{"compound": "PbBiFeMoO6F", "space_group": "Cc", "method": "r2SCAN+rVV10", "enthalpy of formation [eV atom⁻¹]": -1.70}
{"compound": "YTl₂O", "space_group": "P4/nmm", "method": "r²SCAN", "net magnetization [μB/atom]": 0.00}
{"compound": "Hf₂TaC", "space_group": "C2", "method": "r²SCAN", "enthalpy of formation [eV atom⁻¹]": -0.54}
{"compound": "Sr₂NiSi", "space_group": "R3m", "method": "r2SCAN+rVV10", "remark": "the magnetic order is undecided", "maximum magnetic moment on an individual atom [μB]": 0.13, "magnetisation μ0M [T]": 0.02, "absolute DOS spin polarization at EF [%]": 11, "E(lowest non-FM order) − E(FM) [meV per magnetic atom]": 1}
{"compound": "BaCu₃NbO₅", "space_group": "P222₁", "method": "HSE", "enthalpy of formation [eV atom⁻¹]": -1.85}
{"compound": "Ti₂FeCoSi", "space_group": "P4/nmm", "method": "r²SCAN", "calculated density [g/cm³]": 6.30, "E_hull (compound itself excluded from the hull) [meV atom⁻¹]": 309, "cohesion energy [eV atom⁻¹]": 4.96, "density of states at the Fermi energy [per eV per atom]": 0.54}
{"compound": "Zr₃Ge", "space_group": "P4₂/n", "method": "r²SCAN", "K0 [GPa]": 116}
{"compound": "MgInZrN3", "space_group": "P4mm", "method": "r²SCAN", "net magnetization [μB/atom]": 0.00}
{"compound": "Zr₂AuIn₂", "space_group": "Pbam", "method": "r²SCAN", "net magnetization [μB/atom]": 0.00}
{"compound": "Ti₃NbMn₆Al₂ (011̄1)", "space_group": "P3m1", "method": "r²SCAN", "surface formation energy [J/m^2]": 2.18}
{"compound": "kappa-alumina", "method": "r²SCAN", "high-frequency dielectric constant ε∞ (r2SCAN)": 3.03, "measured": "Al2O3 (phase not stated): electronic permittivity = 3.13"}
{"compound": "Nb₄V₃Mn₁₁", "space_group": "P4/mmm", "method": "r²SCAN", "computed VBM–CBM gap [eV]": 0.00}
{"compound": "MnSi₂Bi", "space_group": "Cmcm", "method": "r2SCAN+rVV10", "enthalpy of formation [eV atom⁻¹]": 0.19}
{"compound": "MnInAsO₅", "space_group": "P4/nmm", "method": "r2SCAN+U+rVV10", "net magnetization [μB/atom]": 0.00}
{"compound": "tetragonal Pt₂MnGa", "system": "double counting: fixed, kelvin: 600", "method": "r2SCAN+DMFT at 600 K with a fixed double counting", "DMFT magnetic-ion character of the band-edge states (lesser of the two edge values, 0 if there is no gap or a broad band defines it) [%]": 0.00}
{"compound": "Ag3GaSiO5", "space_group": "C2221", "method": "r²SCAN", "net magnetization [μB/atom]": 0.00}
{"compound": "Sr₅P₂O₂", "space_group": "Cmcm", "method": "r²SCAN", "V/N [Å3/atom]": 24.9}
{"compound": "K₇Ti₇SbTe₁₃", "space_group": "R3", "method": "r²SCAN", "calculated density [g/cm³]": 4.68, "E_hull (compound itself excluded from the hull) [meV atom⁻¹]": 43, "cohesion energy [eV atom⁻¹]": 3.52, "density of states at the Fermi energy [per eV per atom]": 0.21}
{"compound": "Ti₂TcO₆", "space_group": "P2/m", "method": "r²SCAN", "modulus of elasticity in shear [GPa]": 95, "Young's modulus E [GPa]": 249}
{"compound": "RhZrTe4", "space_group": "P2/m", "method": "r2SCAN+rVV10", "net magnetization [μB/atom]": 0.00}
{"compound": "Bi2FePdO6", "space_group": "P-1", "method": "r2SCAN+U+rVV10", "enthalpy of formation [eV atom⁻¹]": -1.23}
{"compound": "ZrMnPd₆ (111)", "space_group": "P4/mmm", "method": "r²SCAN", "surface formation energy [J/m^2]": 1.83}
{"compound": "BaSrRuNbO₆ (112̄4)", "space_group": "P6₃/mmc", "method": "r²SCAN", "surface formation energy [J/m^2]": 1.33}
{"compound": "GaTiO₂(AsO₄)", "space_group": "P1̄", "method": "r2SCAN+rVV10", "calculated density [g/cm³]": 4.69, "E_hull (compound itself excluded from the hull) [meV atom⁻¹]": 72, "cohesion energy [eV atom⁻¹]": 5.31}